Within PBE+D3(BJ), NaLiH8N6C6O8 in P1 is found to have an energy of mixing from NaH4N3C3O4 and LiH4N3C3O4 in the P-1 structure of 3.107 meV/atom.